DFT results

molybdenum nickel silicide (MoNiSi) (F4̄3m)
functional: DFT-LDA
near-Fermi-level density of states (DOS, window half-width ≈ 0.2 eV): 1.479 states/eV per atom
average Fermi velocity: 2.010 10⁵ m/s
near-E_F spin polarization: 7.13 %
maximum site-projected spin moment: 0.629 μ_B

ordered Al₀.₇₅In₀.₂₅P (P4̄3m)
functional: PET-OMAD-S (machine-learned potential)
volume per atom: 21.6 Å³ per atom